Calculated properties

Task: estimate the DFT (r2SCAN) result for Ba2SiAs4 in I-42d, no. 122.
Answer: calculated direct band gap 0.98 eV

Task: estimate the DFT (r2SCAN) result for RbPb(CO3)Cl in P-6m2, no. 187.
Answer: calculated direct band gap 3.47 eV